DFT results

Formula; Symmetry; Case; Functional; Remark; Result
hcp yttrium; -; substitutional Zr (Zr(Y)), substitution level 1/36; HSE; -; energy of substitution 0.42 eV
V4Mo5; I4/mmm; -; GGA-PBEsol; -; lowest optical phonon frequency at Γ (imaginary shown as negative) 142.4 cm^-1
Pd7Ni; Fm-3m; neutral H interstitial, 32-atom cell; GGA-PBEsol; -; "mean density of states in a window of roughly ±0.4 eV centred on EF 1.560 states/eV per atom; spin polarization P close to the Fermi level -26.28 %; maximum local spin moment 0.960 Bohr magnetons"
PtAg2Cu4; R3m; -; HISS; -; mean density of states in a window of roughly ±0.2 eV centred on EF 0.240 states/eV per atom
Ti6Pb2O; P-3m1; Mn substituting for Pb, 1 in 6; LDA; -; "mean density of states in a window of roughly ±0.4 eV centred on EF 1.088 states/eV per atom; spin polarization P close to the Fermi level 5.09 %; total spin magnetic moment of the cell 2.995 Bohr magnetons; maximum local spin moment 3.303 Bohr magnetons"
Li4SnPbS4Se2; Cm; -; LAK; -; CBM effective mass 0.81 m_0
Ru3PtCu2Al2; Fmmm; -; GGA-PBEsol; -; mean density of states in a window of roughly ±0.4 eV centred on EF 0.853 states/eV per atom
TaNb7; I4/mmm; neutral N interstitial (N(i)), 32-atom host supercell, Ta-rich regime; GAM; doubtful: it includes the strain energy of another functional's geometry; E_form -0.98 eV